DFT results

We ran vdW-DF2 on indium substituting for tin (site 2 of 2) in monoclinic Sn4Ca3SrO12 (space group #6) (1 in 8) (remark: doubtful: it includes the strain energy of another functional's geometry) and found that its energy of substitution is 1.88 eV.

We ran r²SCAN+D4+SOC on bismuth substituting for selenium in cubic Cd3MgSe4 (space group #215) (1 in 16) (remark: doubtful: it includes the strain energy of another functional's geometry) and found that its energy of substitution is 3.09 eV.

When silver substituting for nickel in tetragonal SnNiBaGe2 (space group #107) (1 in 5) is calculated with BEEF-vdW, the energy of substitution is 0.27 eV.

When bromine substituting for selenium (site 2 of 2) in orthorhombic Zn8S5Se3 (space group #25) (1 in 6) is calculated with DFT-r2SCAN, the energy of substitution is 1.95 eV.

When oxygen substituting for nitrogen (site 2 of 3) in hexagonal Nb3CN2 (space group #187) (1 in 16) is calculated with SevenNet-l3i5 (machine-learned potential), the energy of substitution is -1.27 eV.

We ran DFT-r2SCAN on Cr substituting for Fe in FeRh2Se4 (space group P-1) (1 in 4) (remark: doubtful) and found that its energy of substitution is -0.86 eV.

When titanium substituting for vanadium in palmierite-type barium orthovanadate (1 in 4) is calculated with DFT (LDA) (remark: doubtful: it includes the strain energy of another functional's geometry), the energy of substitution is 1.74 eV.

When iron substituting for calcium in scheelite-type calcium molybdate (1 in 4) is calculated with BLYP (remark: doubtful: it includes the strain energy of another functional's geometry), the energy of substitution is 6.47 eV.

We ran DFT-PBEsol on rhenium substituting for mercury in orthorhombic HgCu2SiS4 (space group #31) (1 in 4) (remark: doubtful: the cell isn't fully relaxed) and found that its energy of substitution is 3.14 eV.

We ran MS-B86bl on bismuth substituting for tin in orthorhombic SnPd2 (space group #62) (1 in 8) (remark: doubtful: it includes the strain energy of another functional's geometry) and found that its energy of substitution is 1.30 eV.

When cobalt substituting for rhodium in rhombohedral RhAcH6 (space group #166) (1 in 4) is calculated with DFT-r2SCAN, the energy of substitution is 0.69 eV.

We ran DFT-PBEsol on Mn substituting for Pd in B2 PdAl (space group Pm-3m) (1 in 16) (remark: doubtful) and found that its energy of substitution is 1.45 eV.

We ran DFT-PBEsol on Ag substituting for Au (site 1 of 3) in Sr2Au4ZnAl3 (space group C222) (1 in 12) and found that its energy of substitution is 0.75 eV.

When germanium substituting for gallium in tetragonal GaCu2La2 (space group #127) (1 in 6) is calculated with DFT-r2SCAN, the energy of substitution is -0.33 eV.

We ran optB88-vdW on Te substituting for As (site 1 of 5) in In5GaAs5Sb (space group Cm) (1 in 15) (remark: doubtful: it includes the strain energy of another functional's geometry) and found that its energy of substitution is 0.11 eV.

We ran r²SCAN+rVV10 on platinum substituting for tantalum in orthorhombic lanthanum tantalate (1 in 4) (remark: doubtful: it includes the strain energy of another functional's geometry) and found that its energy of substitution is 10.14 eV.

When zinc substituting for gallium (4-fold site) in orthorhombic BiGa3Pt4Sr2 (space group #21) (1 in 9) is calculated with BLYP (remark: doubtful: it includes the strain energy of another functional's geometry), the energy of substitution is -0.12 eV.

We ran SevenNet-l3i5 (machine-learned potential) on gallium substituting for germanium in monoclinic K3GeSe3 (space group #12) (1 in 4) and found that its energy of substitution is -0.26 eV.

We ran DFT-PBEsol on germanium substituting for silicon (8-fold site) in tetragonal Fe5USi3 (space group #123) (1 in 12) (remark: doubtful) and found that its energy of substitution is 0.89 eV.

We ran r²SCAN+rVV10 on Ta substituting for Mo in MoPd6Al (space group P4/mmm) (1 in 4) and found that its energy of substitution is -2.09 eV.

We ran DFT-HSE06 on hafnium substituting for tantalum (site 1 of 2) in rhombohedral TaTiC (space group #160) (1 in 8) and found that its energy of substitution is -0.03 eV.

When thallium substituting for mercury in stannite-type HgCu2GeTe4 (1 in 4) is calculated with PET-OMat-S+D3(BJ) (machine-learned potential), the energy of substitution is 0.32 eV.

We ran SevenNet-0 (machine-learned potential) on germanium substituting for tin in orthorhombic SnBePAs (space group #24) (1 in 8) and found that its energy of substitution is -0.06 eV.

When antimony substituting for bismuth (next to 3 Al and 1 Ga) in rhombohedral Bi2AlGa (space group #160) (1 in 14) is calculated with DFT-PBEsol, the energy of substitution is -0.40 eV.